Calculations on a surface O atom (bonded to Ga, and to Si of the adsorbate; 0.5 Å above the adsorbate-free surface's top heavy atom) beside the adsorbed product of the step O-Si(SiCl3)Cl2* + H2O → O-Si(SiCl3)Cl(OH)* + HCl (earlier: Si2Cl6 binds at O-H and loses Cl as HCl; SiCl3 = trichlorosilyl) on a-InGaZnO4 with OH coverage of 6.9 nm⁻² (coverage 0.86 × 10¹⁴ cm⁻²) with r2SCAN+rVV10 (remark: one small patch, and a learned potential made the glass; the surface is metastable, as it has a lower form; the product may have lower forms) yield an O-Ga bond distance of 1.80 Å and a bond length between surface O and adsorbate Si of 1.60 Å.